First-principles data

| compound | case | functional | remark | minimum segregation energy over all sites, relative to a substitutional site in bulk Ir (negative if bound) [eV] |
|---|---|---|---|---|
| Cu segregated at the Σ9 (221)[1-10] symmetric tilt grain boundary in fcc Ir | one solute atom per 0.89 nm² | r2SCAN | this method missed its lab check | -0.21 |